{"formula": "Cu2 In2 Pd1 Pt1 Zr2", "sg": "Pmmm", "case": "2 + 2 superlattice", "xc": "optPBE-vdW", "density of states within about 0.4 eV of the Fermi level [states/eV per atom]": 0.452}
{"formula": "Ni2ZnHgGa2", "sg": "Pmmm", "case": "1 + 1 superlattice", "xc": "r2SCAN+rVV10", "remark": "doubtful: the average over energy may be far from the value at the Fermi level itself, and can even change the other way", "density of states within about 0.4 eV of the Fermi level [states/eV per atom]": 0.388}